Formula, Space group, System, Functional, Remark, Result
Cu2SiSeS3, P1, -, r²SCAN, -, theoretical bandgap energy 0.00 eV
monoclinic NSe, "C2/c, #15", -, rVV10, -, lowest Γ-point phonon frequency excluding acoustic modes (imaginary reported as negative) 32.49 cm^-1
orthorhombic Y2Si, "Cmcm, #63", -, optB88-vdW, -, volume per atom 25.7 Å^3/atom
AgCu6Si, P-6m2, -, r²SCAN, -, DOS near E_F (about ±0.2 eV) 0.275 states/eV per atom
cubic Mo2WAl, "Fm-3m, #225", -, PBEsol+DMFT, -, largest persistent d-electron local moment in the paramagnet 0.183 Bohr magnetons; largest unscreened (instantaneous) d-shell local moment 1.776 Bohr magnetons; quasiparticle mass renormalisation 1.132
B2 TiCo, -, +2.25% shear strain between [001] and [110], r²SCAN, -, net spin moment 0.43 Bohr magnetons per atom
tetragonal ZrTiV2Si2, "P4mm, #99", -, WC, doubtful: it includes the strain energy of another functional's geometry, ΔH_f -0.73 eV atom⁻¹
orthorhombic BaCaZnBi2, "Cmc2_1, #36", +1% biaxial strain in the (001) plane, r²SCAN, -, volume per atom 33.8 Å^3/atom
tetragonal NiCo2Ga3, "P4/mmm, #123", -, GGA-PBEsol, -, lowest Γ-point phonon frequency excluding acoustic modes (imaginary reported as negative) 113.4 cm^-1
monoclinic AgAu2O2, "C2/m, #12", -, GGA-PBEsol, -, DOS near E_F (about ±0.4 eV) 0.412 states/eV per atom; largest normal-mode wavenumber at the simulation cell's Brillouin-zone center 597.2 cm^-1; enthalpy of mixing ΔH_mix from the R-3m end members Au3O2 and Ag3O2 -32.53 meV atom⁻¹
rhombohedral CuGaW2O6, "R3, #146", "+1.6% biaxial strain in the (0001) plane, other dimensions held", rev-vdW-DF2, -, DOS near E_F (about ±0.2 eV) 0.543 states/eV per atom
rhombohedral Hg2Zn3S5, "R3m, #160", +1% uniaxial strain along [11-20], GGA-PBEsol, -, energy difference ΔE with respect to the unstrained lattice 0.423 meV atom⁻¹; uniaxial stress σ (positive in tension) 0.630 GPa